Calculations on KInP2 (C2221) with r2SCAN+rVV10 yield a volume per atom of 27 A^3/atom.

With r²SCAN, we obtain for FeIBr2 (C2/c) a volume per atom of 28 A^3/atom.

Calculations on Zr5PbBi2 (Ama2) with r²SCAN yield a ρ of 9.46 g cm⁻³, an energy relative to competing phases of 16 meV per atom, a cohesive energy E_c of 4.88 eV atom⁻¹ and a DOS at the Fermi level of 0.64 per eV per atom.

With r2SCAN+rVV10, we obtain for Ca3As2 (P-4m2) an E_form of -1.2 eV atom⁻¹.

Calculations on VBr5 (C2/m) with r2SCAN+D4 yield a volume per atom of 29 A^3/atom.

With r²SCAN, we obtain for Ag2FeO4 (Pnma) a volume per atom of 13 A^3/atom.

Calculations on Fe4BeP (I422) (double counting: fixed, kelvin: 600) with PBEsol+DMFT at 600 K with a fixed double counting yield a proportion of states on the magnetic ions at the poorer edge of the DMFT band gap, defined as 0 if the gap is absent or set by a broad band of 0.0 %.

With r²SCAN, we obtain for KLi2BaTe4 (I4mm) a magnetic moment of 0.0 μB/atom.

Calculations on V2OSe2 (I4/mmm) with PBE yield a maximum local magnetic moment of 0.99 μ_B, a μ_0M of 0.00 T, an absolute spin polarisation at the Fermi level of 0.0 % and a lowest energy among non-FM spin configurations, referenced to FM of -37 meV per magnetic atom.

Measurements on Sb (amorphous) find a band gap of 0.1 eV. Calculations on Sb (C2/c) with PBE yield a calculated E_gap of 0.0 eV.

Calculations on ZnMn4S5 (Imm2) with r²SCAN yield a ρ of 3.53 g cm⁻³ and a cohesive energy E_c of 4.00 eV atom⁻¹.

Calculations on VTcCl6 (C2) with r2SCAN+rVV10 yield an E_form of -1.4 eV atom⁻¹.